| crystal | space group | system | theory | remark | highest power factor over relaxation time (300 K) [×10¹⁰ W/(m K² s)] | highest power factor over relaxation time (600 K) [×10¹⁰ W/(m K² s)] | highest power factor over relaxation time (900 K) [×10¹⁰ W/(m K² s)] |
|---|---|---|---|---|---|---|---|
| Zn2SiSe4 | I-42m | electrons | r2SCAN+SOC | - | 4.8 | 19 | 41 |
| BaV2O6 | C2/m | electrons | r2SCAN+SOC | The electrons are so heavy that they may hop rather than move in bands, which the calculation assumes | 14 | 18 | 18 |